Simulation summary

| Compound | Symmetry | Case | Functional | Work function φ [eV] |
|---|---|---|---|---|
| (30-31) hexagonal Ga2Ir3Ac surface | P6/mmm | - | r²SCAN | 3.98 |
| (211) MgCu2-type lanthanum dialuminide surface | - | - | r²SCAN | 3.30 |
| (001) tetragonal GaAu5Mg surface | P4/mmm | - | r²SCAN | 4.83 |
| Sc3SbTe2 | R-3m | (01-15) surface | r2SCAN+rVV10 | 2.99 |
| (001) tetragonal ScNdSi surface | I4/mmm | - | r²SCAN | 2.43 |
| Y3Pt4Ga7 | C2/m | (100) surface | r2SCAN+rVV10 | 3.77 |
| (001) tetragonal Zr2As3Se surface | P4/nmm | - | r²SCAN | 4.55 |
| (01-12) rhombohedral As3Se2 surface | R-3m | - | r2SCAN+rVV10 | 4.85 |
| (110) orthorhombic Zn3CuRh2 surface | Cmmm | - | r2SCAN+rVV10 | 4.40 |
| LuPt | Pnma | (210) surface | r²SCAN | 3.64 |
| ScMgCo4B4 | Cmmm | (010) surface, no spin | r²SCAN | 3.18 |
| (010) orthorhombic Ni2LaSi surface | Cmcm | non-spin-polarized | r²SCAN | 3.96 |
| ZrNiBi | F-43m | (110) surface, no spin | r2SCAN+rVV10 | 4.14 |
| MnPtBe2 | Fm-3m | (111) surface | r²SCAN | 3.91 |
| (102) tetragonal In2Mg6Sr surface | P4/mmm | - | r²SCAN | 3.60 |
| Ti6ZnGa | Pm-3 | (321) surface | r²SCAN | 3.63 |